Simulation summary

optB88-vdW//r²SCAN+rVV10 run on amorphous SiO2 with 4.1 OH per nm², bis(acetylacetonato)dicarbonylruthenium adsorbed on a full inhibitor layer of bis(dimethylamino)dimethylsilane (bound by SiMe2(NMe2)2 + H* → SiC4H12N* + C2H7N; 2.1 per nm²), 1.45 nm² cell (remark: not checked against measurements; one patch of a glass that a learned potential made; the slab has a lower form) finished: molecular adsorption energy (negative if bound) = -1.10 eV